Calculated properties

K3Mn2S4 (space group C2/c, No. 15); r²SCAN+rVV10; n(K 3p) per atom summed over filled states 6.0; band center ε_3p − EF of occupied K states -13.59 eV; n(Mn 3d) per atom summed over filled states 5.3; band center ε_3d − EF of occupied Mn states -2.72 eV; n(S 3p) per atom summed over filled states 5.1; band center ε_3p − EF of occupied S states -2.40 eV
TlH5P2O8 (space group C2/c, No. 15); r2SCAN; n(Tl 6s) per atom summed over filled states 2.0; occupied Tl 6s band centre relative to the VBM -1.76 eV; n(Tl 6p) per atom summed over filled states 0.4; occupied Tl 6p band centre relative to the VBM -2.75 eV; n(H 1s) per atom summed over filled states 0.4; occupied H 1s band centre relative to the VBM -7.31 eV
KPaUO6 (space group Imma, No. 74); r2SCAN; n(K 3p) per atom summed over filled states 6.0; occupied K 3p band centre relative to the VBM -12.86 eV; n(Pa 6d) per atom summed over filled states 1.5; occupied Pa 6d band centre relative to the VBM -2.90 eV; n(Pa 5f) per atom summed over filled states 1.5; occupied Pa 5f band centre relative to the VBM -1.64 eV
CuAu8Ga2 (space group C2/m, No. 12); r2SCAN; n(Cu 3d) per atom summed over filled states 9.7; band center ε_3d − EF of occupied Cu states -2.94 eV; n(Au 5d) per atom summed over filled states 9.7; band center ε_5d − EF of occupied Au states -4.39 eV; n(Ga 4s) per atom summed over filled states 1.4; band center ε_4s − EF of occupied Ga states -6.61 eV
Li5Cu4P6 (space group Immm, No. 71); r2SCAN; n(Cu 3d) per atom summed over filled states 9.7; band center ε_3d − EF of occupied Cu states -3.57 eV; n(P 3p) per atom summed over filled states 4.1; band center ε_3p − EF of occupied P states -3.94 eV
C2H6NI2 (space group P-1, No. 2); r²SCAN+rVV10; n(I 5p) per atom summed over filled states 5.3; occupied I 5p band centre relative to the VBM -1.29 eV
LaCo5 (space group Imma, No. 74); r2SCAN; n(La 5d) per atom summed over filled states 2.6; band center ε_5d − EF of occupied La states -2.91 eV; n(La 4f) per atom summed over filled states 0.2; band center ε_4f − EF of occupied La states -2.00 eV; n(Co 3d) per atom summed over filled states 7.7; band center ε_3d − EF of occupied Co states -2.66 eV
Ca2InBiN (space group P4/mmm, No. 123); r2SCAN; n(In 5s) per atom summed over filled states 1.4; band center ε_5s − EF of occupied In states -5.23 eV; n(In 5p) per atom summed over filled states 1.5; band center ε_5p − EF of occupied In states -3.49 eV; n(Bi 6s) per atom summed over filled states 1.8; band center ε_6s − EF of occupied Bi states -11.14 eV